Q: What does HSE06 on r2SCAN geometries give for an O atom (bonded to 2 Ga and 1 Zn at 1.84 to 1.95 Å) in amorphous InGaZnO4 of low density (5.24 g/cm³) (defect-free, quenched sample 3) (remark: such values missed their lab check; a learned potential made the glass)?
A: The ¹⁷O quadrupolar coupling constant C_Q is 5.72 MHz.